DFT results

* β-Si3N4(0001) with 6.0 OH and 6.0 NH per nm², reaction O-H* + SiMe3(NMe2) → O-SiMe3* + HNMe2 (SiMe3(NMe2) = (dimethylamino)trimethylsilane), 1.50 nm² cell, gas at 10 Pa: transition-state theory on r2SCAN+rVV10 (remark: this method missed its lab check on sticking probabilities; a higher saddle may lie on the way; the saddle covers only part of the step; the slab has a lower form) log10 of the net rate per site in s⁻¹, ignoring competing reactions (150 °C) -0.4, log10 of the net rate per site in s⁻¹, ignoring competing reactions (250 °C) -0.9, log10 of the net rate per site in s⁻¹, ignoring competing reactions (350 °C) -1.2, log10 of the net rate per site in s⁻¹, ignoring competing reactions (450 °C) -1.4